amorphous InGaZnO4 (cooled at 270 K/ps), In atom (bonded to 5 O at 2.02 to 2.24 Å), defect-free, quenched sample 2 by DFT (r2SCAN) (remark: such values missed their lab check, which had only other elements; a learned potential made the glass) → quadrupole coupling C_Q of ¹¹⁵In 138 MHz, field-gradient asymmetry η 0.47
reactant complex (RC) of the oxidative addition Ni(PF<sub>3</sub>)<sub>3</sub>(g) + HI(g) → NiHI(PF<sub>3</sub>)<sub>3</sub>(g), spin-zero state by ωB97X-V → total Hirshfeld charge on the first reactant's atoms -0.23 e
α-cristobalite SiO<sub>2</sub>(101) slab with single (Q3) silanols at a coverage of 4.9 nm⁻², surface O atom (bonded to Si, and to Mo of the adsorbate; 0.3 Å below the adsorbate-free surface's top heavy atom) beside the adsorbed product of the step O-Mo(NtBu)2(NMe2)* + H → O-Mo(NtBu)2* + HNMe2 (earlier: Mo(NtBu)2(NMe2)2 binds at O-H and loses NMe2 as HNMe2), adsorbed at an areal density of 0.61/nm² by r2SCAN ΔSCF on r2SCAN+rVV10 geometries (remark: its lab check passed, but had no case like this; the product may have lower forms) → core-level O 1s binding energy (from the vacuum level of the adsorbate-free surface, calibrated to one measured line) 536.52 eV, core-level O 1s binding-energy shift (relative to the substrate's own line) -1.45 eV, initial-state part of the O 1s shift (relative to the substrate's own line) -0.50 eV, final-state (screening) part of the O 1s shift (relative to the substrate's own line) -0.95 eV
Si, Mg substitutional, N<sub>defect</sub> = 1e20 cm^-3, charge state -2, free-carrier scattering omitted by HSE06 (partly with r2SCAN force constants) + T-matrix and Boltzmann transport (remark: the same calculation in r2SCAN missed its lab check on dopants that give free carriers) → lattice thermal conductivity at 300 K (with only the defect's mass change) 172 W/(m K), lattice thermal conductivity at 300 K (with only the defect's force-constant change) 92.5 W/(m K)
loss of one H atom from adsorbed SiH<sub>3</sub> to the Ir(111) surface, leaving SiH<sub>2</sub>* and H* by optB88-vdW//rev-vdW-DF2 (remark: the same calculation in rev-vdW-DF2 missed its lab check; no saddle was found on the path) → energy of the proposed path's top above the adsorbed reactant 0.00 eV
reaction [Co(H<sub>2</sub>O)<sub>6</sub>]²⁺ + NO<sub>2</sub>⁻ ⇌ [Co(NO<sub>2</sub>)(H<sub>2</sub>O)<sub>4</sub>]⁺ + 2 H<sub>2</sub>O in aqueous solution, ligand, in any protonation state: nitrite by ωB97M-V/SMD//B3LYP-D4 with 12 explicit outer waters (remark: this method missed its lab check; the method's mean absolute error on like measurements is 1.8 log units) → log10 of the binding constant at 25 °C 1.7, standard Gibbs energy of reaction at 25 °C -9.5 kJ/mol
bare, unpassivated NiSi(010) (space group No. 62, Pnma setting, b shortest), surface Ni atom (bonded to 4 Si, and to S of the adsorbate; 0.2 Å above the adsorbate-free surface's top heavy atom; one of 2 alike) beside intact adsorbed H2S, adsorbed at an areal density of 0.89/nm² by r2SCAN ΔSCF on r2SCAN+rVV10 geometries (remark: its lab check passed, but had no case like this; the thin slab distorts; the surface is metastable, as it has a lower form; its calibration, in a metal, may not carry over; at best metastable, as a reacted form is lower; a bond of the surface opens) → core-level Ni 2p3/2 binding energy (from the Fermi level, calibrated to one measured line) 852.96 eV
a-Si<sub>2</sub>N<sub>2</sub>O, reaction Si-O + H2O → Si-OH + H-O of one molecule with one Si-O bond, for a single site chosen for its low-energy product, bond length 1.67 Å, the Si under attack bound to 2 O and 2 N and the departing O to 2 Si at 89° to that bond by r2SCAN+rVV10 (remark: a learned potential made the glass; other bonds change too) → zero-point correction to the reaction energy (from the free gas and the empty glass) 0.12 eV
the reaction RhCl(PF3)2* + BH2* → Rh(PF3)2* + BH2Cl* on Rh(211) by harmonic transition-state theory on optB88-vdW//rev-vdW-DF2 (remark: the same calculation in rev-vdW-DF2 missed its lab check on barriers; the barrier may be far too high, as the path may not begin at the reactant's lowest pose; the path may not begin at the reactant's pose; only an estimate, as no saddle converged; further bonds break past the saddle) → log10 of the backward rate constant in s⁻¹ (300 °C, per site at unit coverages) 7.5
vacant O site in a stack of non-crystalline HfO<sub>2</sub> between Ru(0001) contacts, d = 2.2 Å from the electrode's outermost plane, interface 1, 3 Hf + 1 Ru coordination, 10.5×10¹³ cm^-2 by DFT (r2SCAN) (remark: one site in one model; includes a wider rearrangement of the stack; only its sign was checked against measurements) → shift of the electron barrier (positive if the effective work function rises) -0.20 eV
vacant O site near the boundary between non-crystalline HfO<sub>2</sub> and non-crystalline InGa<sub>3</sub>Zn<sub>2</sub>O<sub>8</sub>, at a depth of 1.4 Å in amorphous InGa<sub>3</sub>Zn<sub>2</sub>O<sub>8</sub> from interface 1, with 2 Ga and 1 Hf nearest neighbors by TASK (remark: one site in one model; one charge is only metastable; the glass itself may hold the carrier; includes a wider rearrangement of the stack; not converged with the cell's size; a lower structure may be missing; the same calculation in HSE06 missed its lab check) → transition level above valence band of amorphous InGa3Zn2O8 (+2/0) 2.77 eV
gaseous c-C5H10, name: cyclopentane by ωB97M-V//ωB97X-D3(BJ) → C 2p share of the orbital emptied by vertical ionization 53 %, H 1s share of the orbital emptied by vertical ionization 46 %, root-mean-square radius of the orbital emptied by vertical ionization 1.9 Å
Ge(001)-(2×1) with all other surface sites capped by H, reaction Si2H6(g) → SiH3* + SiH3* (dissociative adsorption; SiH3 goes to the Ge atom and SiH3 to the Si atom) at the two atoms of one dimer (bare Ge and bare Si), 2.56 nm² surface cell by RPBE//r2SCAN+rVV10 (remark: r2SCAN+rVV10 missed its lab check on barriers) → activation barrier (from the adsorbed state) 0.55 eV, transition-state energy (relative to the separated reactants) 0.80 eV, reverse barrier 2.26 eV, overall barrier (largest rise from any state to a later one) 0.80 eV
a shorted capacitor of wurtzite AlN (0001) between CoSi2(110) electrodes, 8 cation planes thick, fluorite-type CoSi2 strained to fit the film, abrupt single-domain model by r2SCAN+rVV10 (remark: not checked against measurements) → out-of-plane zero-field polarization of the structure in the film's middle (counted from the layered hexagonal structure) 138.3 μC/cm², electric displacement field in the film's middle 141.0 μC/cm², out-of-plane strain in the film's middle (relative to the bulk at the same in-plane lattice) 0.3 %, mean out-of-plane polar cation-anion offset in the bulk 0.59 Å
isolated Bi adatom on an unsupported 1T-HfSe<sub>2</sub> monolayer by r2SCAN+rVV10 → most stable charge with Fermi level in mid gap 1 e
amorphous In-Ga-Zn oxide (In:Ga:Zn = 1:3:6), Ga atom (bonded to 4 O at 1.85 to 1.88 Å), defect-free, quenched sample 3 by LAK on r2SCAN geometries (remark: such values missed their lab check; a learned potential made the glass) → quadrupole coupling C_Q of ⁷¹Ga 17.8 MHz
ordered Hf<sub>0.5</sub>Zr<sub>0.5</sub>O<sub>2</sub> (Pc), N at the O position, polar orthorhombic phase, Hf and Zr in alternate (001) planes, charge +1, on the O site with 2 Hf at 2.04 to 2.13 Å and 1 Zr at 2.17 Å, atom: N with 1 O at 1.54 Å, 2 Hf at 2.15 to 2.20 Å and 2 Zr at 2.29 to 2.91 Å, part of the defect by r2SCAN ΔSCF (remark: such values missed their lab check) → core-level N 1s binding-energy shift (relative to N on O's site at charge -1) 2.69 eV, initial-state part of the N 1s shift (relative to N on O's site at charge -1) 2.41 eV, final-state (screening) part of the N 1s shift (relative to N on O's site at charge -1) 0.28 eV
pair of neutral N and Au atoms in vacuum, lowest-energy spin-unrestricted solution found by scalar-relativistic r2SCAN → net number of unpaired spins (0.5 Å apart) 2, net number of unpaired spins (0.6 Å apart) 2, net number of unpaired spins (0.7 Å apart) 2, net number of unpaired spins (0.8 Å apart) 2, net number of unpaired spins (0.9 Å apart) 2, net number of unpaired spins (1 Å apart) 2
amorphous In-Zn oxide (In:Zn = 1:1), In atom (bonded to 6 O; to 5 O without the defect; 2.59 Å from the defect) at interstitial H (charge +1; as a hydroxyl; nearest metals In at 2.6 Å, In at 2.6 Å, In at 2.7 Å, In at 2.8 Å and In at 2.8 Å) by DFT (r2SCAN) (remark: not checked against measurements; a learned potential made the glass; includes a lasting rearrangement of the glass; without the cell's charged background, about 0.2 eV higher per unit of positive charge; with the core hole its sign may differ) → initial-state In 1s binding-energy shift (relative to its element's mean in the defect-free film) 0.55 eV, initial-state In 1s binding-energy shift (relative to the same atom without the defect) 0.17 eV
SiH3N(CH3)2 adsorbed on Ru/Si-terminated CsCl-type RuSi(110) by detailed balance with unit sticking on r2SCAN+rVV10//rev-vdW-DF2 (remark: the same calculation in rev-vdW-DF2 missed its lab check on binding energies) → log10 of the desorption rate constant in s⁻¹ (200 °C) -5.4, log10 of the desorption rate constant in s⁻¹ (300 °C) -1.2, log10 of the desorption rate constant in s⁻¹ (400 °C) 1.8
BPSG oxide with atomic ratios B/Si = 3/14 and P/Si = 2/14 (simulation cell Si<sub>28</sub>B<sub>6</sub>P<sub>4</sub>O<sub>75</sub>), reaction P-O + H2O → P-OH + H-O of one molecule with one P-O bond, at one 1.58 Å bond picked for a low transition state, with the attacked P bonded to 4 O, and the leaving O to 1 P and 1 Si at an angle of 131° to the bond, before the molecule comes by r2SCAN+rVV10 (remark: the glass is a bond-switching model) → Bader charge of the attacked P 3.77 e, Bader charge of the leaving O -1.59 e
amorphous In-Zn oxide (In:Zn = 1:5), O atom (bonded to 5 Zn; to 1 In and 3 Zn without the defect; 3.52 Å from the defect) at interstitial H (charge +1; as a hydroxyl; nearest metals Zn at 2.4 Å, Zn at 2.4 Å, Zn at 2.4 Å, Zn at 2.5 Å and Zn at 2.5 Å) by DFT (r2SCAN) (remark: such values missed their lab check; a learned potential made the glass) → quadrupole coupling C_Q of ¹⁷O -1.60 MHz, field-gradient asymmetry η 0.78
bare Ru(0001), tetrakis(dimethylamido)hafnium adsorbed on a full inhibitor layer of benzaldehyde (bound by benzaldehyde → C7H5O* + ½ H2; 2.5 per nm²), less one molecule per cell,, 1.57 nm² cell by r2SCAN+rVV10 (remark: the inhibitors move aside, over an unknown barrier) → shortest distance from the molecule's Hf to an inhibitor's O 2.26 Å, height of the precursor's Hf above the undisturbed layer's top heavy atom 3.0 Å, net Bader charge of the adsorbed molecule 0.17 e
monoclinic HfO<sub>2</sub> (P2<sub>1</sub>/c), C–H defect pair (C<sub>O</sub>–H<sub>i</sub>), at the O site with 3 Hf neighbors (average distance 2.08 Å), spin moment 0 μB in the +3 charge state and 1 μB in the +2 charge state, with the +3 charge state in a metastable structure by HISS + one-dimensional multiphonon theory with HSE06 coupling (remark: it has rearranged away from the named sites; one charge is never the lowest (negative U); the carrier changes its orbital on the way; one vibration describes it poorly; from an extrapolated curve; near or past the s-wave limit, so it only shows fast capture; such values missed their lab check badly, and real capture can be far faster) → direct multiphonon capture cross-section at 300 K (electron capture at charge +3) 2.5e-14 cm²